First-principles data

compound  space group  system  functional  remark  valence band maximum below the vacuum level [eV]  lab value
monoclinic gallium sesquioxide  -  (1 0 0)-oriented surface, 17.9-Å-thick slab  DFT (PBEsol)  -  7.1  -
WMoSe4  Pmmn  sheet, 2 layers  BLYP  -  4.8  -
InAlNSb  #160  (11-20)-oriented surface, 7.9-Å-thick slab  DFT (PBE)  -  4.6  -
InSbSTe2  #160  2D sheet, number of layers: 1  HSEsol  doubtful  5.8  -
Bi2S3  R-3m  sheet, 2 layers  DFT-LDA  -  6.3  -
CdZnTe2  #8  (0 1 0)-oriented surface, 11.1-Å-thick slab  DFT (PBEsol)  -  5.2  -
rock-salt calcium monoselenide  #225  (1 1 0)-oriented surface, 6.3-Å-thick slab  DFT-LDA  -  4.1  -
Ga2AlAs3  #119  (1 0 0)-oriented surface, 6.1-Å-thick slab  LAK  -  5.4  -
Sr2SeS  P4/mmm  (110) surface, 12.4 Å film  DFT (r2SCAN)  -  4.8  -
LiMgAs  #129  (1 0 0)-oriented surface, 7.9-Å-thick slab  DFT (PBEsol)  -  3.5  -
In3GaTe2Se2  #5  (1 0 0)-oriented surface, 8.2-Å-thick slab  DFT-LDA  doubtful: the cells may differ in a second way, such as a distortion that only some of them made, so their differences needn't come from the stated change  5.1  -
CdIn4As4S  #160  (11-20)-oriented surface, 4.3-Å-thick slab  r2SCAN+D3(BJ)  -  5.4  -
gamma-TaNO  -  (0 0 1)-oriented surface, 19.2-Å-thick slab  DFT (PBEsol)  -  6.1  -
hexagonal-diamond germanium  #194  (11-20)-oriented surface, 10.0 Å layer with hydrogen surface passivation  DFT (PBE)  -  4.5  -
disilver sulfide  #63  (1 0 0)-oriented surface, 9.2-Å-thick slab  DFT-LDA  -  6.0  -
demicheleite-(I) (BiSI)  Pnma  (010) surface, 6.2 Å film  DFT (PBEsol)  -  5.5  BiSI (Pnma): ionisation energy = 6.1 eV (approximate; BiOI contamination observed on sample surface)